{"compound": "zirconium disilicide", "space_group": "Cmcm", "system": "interstitial P (Pᵢ) diffusion, at rest P takes a site of Si and pushes that atom out, at the highest saddle for diffusion within the (010) plane, P next to 4 Si and 4 Zr, host Si displaced off the lattice sites", "method": "r2SCAN", "shortest phosphorus-silicon distance [Å]": 2.57, "shortest phosphorus-zirconium distance [Å]": 2.77, "P–vacancy distance (vacancy on the nearest ideal Si site) [Å]": 0.03}